Calculated properties

Compound	Symmetry	System	Method	net spin moment [μ_B/atom]
Hf5MoFe4	P4/mmm	(110) surface, 6.6 Å film	r2SCAN+rVV10	0.60
CrO4Pd	I41md, No. 109	(110) surface, slab thickness = 4.5 Å	r2SCAN+rVV10	0.00
FeSc5Zn4	P4/mmm, No. 123	(110) surface, slab thickness = 9.1 Å	GGA-PBEsol	0.07
CrLa2O6Zn	R-3, No. 148	(11-20) surface, slab thickness = 5.5 Å	r2SCAN+rVV10	0.20